With MVS, we obtain for the (010) surface of Cu2InSeS2 (Cc) (17.4 Å film) an E_vac − EF of 5.79 eV.
With r2SCAN+SOC, we obtain for the (10-10) surface of YAgAl (P-62m) (12.4 Å film) (remark: doubtful: it includes the strain energy of another functional's geometry) a surface energy σ of 1.36 J m-2.